Au2 In1 Zr3 [No. 123], [001] axis strained uniaxially by +2%
functional: DFT-PBEsol
cell volume per atom: 19.7 Å3/atom

Ga2 La1 Lu1 Ni4 [No. 187]
functional: DFT-PBEsol
lowest optical phonon frequency at Γ (imaginary shown as negative): 59.38 cm^-1